With PBEsol ΔSCF on r2SCAN+rVV10 geometries, we obtain for a surface Ga atom (bonded to 3 O, and to N of the adsorbate; 0.1 Å below the adsorbate-free surface's top heavy atom) beside the adsorbed product of the step NH3 → NH2* + H* (NH3 dissociates at a bond to H) on bare (010) β-Ga2O3 (surface coverage 0.73 nm⁻²) (remark: its lab check passed, but had no case like this; the surface is metastable, as it has a lower form; its calibration, in a metal, may not carry over; the product may have lower forms) a Ga 2p3/2 binding energy (referenced to the vacuum level of the adsorbate-free surface, calibrated to one measured line) of 1123.65 eV.
With r2SCAN ΔSCF on r2SCAN+rVV10 geometries, we obtain for a surface Ga atom (bonded to H and 3 N; 0.2 Å above the adsorbate-free surface's top heavy atom) beside reacted SiH4 (split into SiH3 (on N) and H (on Ga)) on clean GaN(10-10) slab (surface coverage 1.01 nm⁻²) (remark: its lab check passed, but had no case like this; its calibration, in a metal, may not carry over; other products may be lower) a Ga 2p3/2 binding energy (referenced to the vacuum level of the adsorbate-free surface, calibrated to one measured line) of 1122.02 eV.
Calculations on a Ga atom (in C2H6Ga; bonded to 2 C, and to 2 O of the surface) of the adsorbed product of the step O-H* + GaMe3 → O-GaMe2* + CH4 on hydroxylated monoclinic ZrO2(-111), with 2.3 terminal OH, 2.3 bridging OH and 2.3 H2O per nm² (coverage 0.75 per nm²) with PBEsol ΔSCF on r2SCAN+rVV10 geometries (remark: its lab check passed, but had no case like this; its calibration, in a metal, may not carry over; the product may have lower forms) yield a Ga 2p3/2 binding energy (referenced to the vacuum level of the adsorbate-free surface, calibrated to one measured line) of 1121.56 eV.
With PBEsol ΔSCF on r2SCAN+rVV10 geometries, we obtain for a surface Ga atom (bonded to 3 As, and to O of the adsorbate; 0.5 Å below the adsorbate-free surface's top heavy atom) beside intact adsorbed H2O2 on bare GaAs(110) (coverage 0.74 per nm²) (remark: its lab check passed, but had no case like this; its calibration, in a metal, may not carry over; at best metastable, as a reacted form is lower) a Ga 2p3/2 binding energy (referenced to the vacuum level of the adsorbate-free surface, calibrated to one measured line) of 1121.84 eV.
With r2SCAN ΔSCF on r2SCAN+rVV10 geometries, we obtain for a surface Ga atom (bonded to 5 O; 4.8 Å below the adsorbate-free surface's top heavy atom) beside the adsorbed product of the step O-H* + O-Ta(NMe2)4* → (O)2Ta(NMe2)3* + HNMe2 (earlier: Ta(NMe2)5 binds at O-H and loses NMe2 as HNMe2) on amorphous InGaZnO4 with 6.9 OH per nm² (coverage 0.86 per nm²) (remark: its lab check passed, but had no case like this; one small patch, and a learned potential made the glass; the surface is metastable, as it has a lower form; its calibration, in a metal, may not carry over; the product may have lower forms) a Ga 2p3/2 binding energy (referenced to the vacuum level of the adsorbate-free surface, calibrated to one measured line) of 1121.74 eV.
Calculations on a Ga atom (in C2H6Ga; bonded to 2 C, and to C of the surface) of reacted GaMe3 (split into C2H6Ga (on C) and CH3 (on Si)) on clean hexagonal 4H-SiC(11-20) (surface coverage 0.93 nm⁻²) with r2SCAN ΔSCF on r2SCAN+rVV10 geometries (remark: its lab check passed, but had no case like this; its calibration, in a metal, may not carry over; other products may be lower) yield a Ga 2p3/2 binding energy (referenced to the vacuum level of the adsorbate-free surface, calibrated to one measured line) of 1122.66 eV.
With r2SCAN ΔSCF on r2SCAN+rVV10 geometries, we obtain for a surface Ga atom (bonded to 3 As, and to O of the adsorbate; 0.6 Å below the adsorbate-free surface's top heavy atom) beside intact adsorbed MoO2Cl2 on clean In0.5Ga0.5As(110) slab (surface coverage 0.69 nm⁻²) (remark: its lab check passed, but had no case like this; the alloy is an ordered stand-in; its calibration, in a metal, may not carry over) a Ga 2p3/2 binding energy (referenced to the vacuum level of the adsorbate-free surface, calibrated to one measured line) of 1121.77 eV.